DFT results

HfRu3C (R-3m) by optB86b-vdW -> density of states within about 0.4 eV of the Fermi energy 0.332 states/eV per atom
Co2PtTe6 (P-31m), (11-20) surface, 13.4 Å film by GGA-PBEsol -> work function φ 4.9 eV
orthorhombic NdPb₂Pd (Cmcm, orthorhombic) by PET-OMat-S (machine-learned potential) -> largest normal-mode wavenumber at the simulation cell's Brillouin-zone center 180.4 cm⁻¹
tetragonal As₂Co₄Hf (P4₂/mnm, tetragonal), Si atom occupying an As lattice site (SiAs), 1 out of 8 by GGA-PBEsol -> density of states within about 0.4 eV of the Fermi energy 1.061 states/eV per atom, spin polarization near the Fermi level -16.92 %, net spin magnetic moment per cell 8.525 μ_B, max. atomic spin moment ms 0.591 μ_B
tetragonal La326 (I4/mmm, tetragonal), F atom occupying an O lattice site (FO) (4-fold site), 1 out of 18 by GGA-PBEsol (remark: doubtful) -> ΔE_sub -1.5 eV
alpha-zinc orthovanadate, Ag atom occupying a vanadium lattice site (Ag_{V}), 1 out of 4 by SCAN+rVV10 -> net spin magnetic moment per cell 4 μ_B, max. atomic spin moment ms 0.729 μ_B
orthorhombic LaP₅Y₄ (Immm, orthorhombic), (100) surface, 8.0 Å thick by r²SCAN -> E_vac − E_VBM 3.8 eV
tetragonal RhTi₅ (P4/mmm, tetragonal), vanadium atom occupying a Ti lattice site (next to 1 Rh and 12 Ti), 1 out of 20 by r²SCAN -> ΔE_sub 0.2 eV
rhombohedral Al₄Co₂PtRu (R3̄m, rhombohedral), (112̄0) surface, 10.3 Å thick by GGA-PBEsol -> work function φ 4.9 eV
tetragonal CrTa₃ (P4/mmm, tetragonal) by PET-OMat-S (machine-learned potential) -> E_f 0.0 eV/atom
monoclinic AsSe₂ (C2/m, monoclinic), 2D form, 2-layer stack by LDA -> calculated smallest direct gap 1.096 eV
Ru10CuRh5Pt4 (Cm), middle pair by r²SCAN (remark: doubtful) -> E(pair) − E(isolated defects) -0.017 eV
monoclinic lanthanum orthoantimonate (C2/c, monoclinic), F atom occupying an O lattice site (FO) (4-fold site), 1 out of 16 by GGA-PBEsol -> unit-cell parameter a 7.300 angstrom, unit-cell parameter b 11.45 angstrom, cell length c 5.173 angstrom, average distance from the dopant site to its 2 nearest neighbors 2.378 angstrom, ΔV/V (per-atom volumes) 2.663 %
TlSbF6 (C2/m), (100) surface, 11.4 Å film by TASK -> electron affinity 3.4 eV
tetragonal AlCoFe₄ (P4/mmm, tetragonal), neutral Fe-on-Al antisite defect (FeAl), supercell of 24 atoms by PBEsol+DMFT -> maximum dynamically screened moment of a d shell in the paramagnetic state 2.297 μ_B, largest instantaneous d-shell magnetic moment 2.619 μ_B
monoclinic Cl₆K₂S (C2/m, monoclinic), (001) surface, 11.1 Å thick by LDA -> E_vac − E_VBM 6.7 eV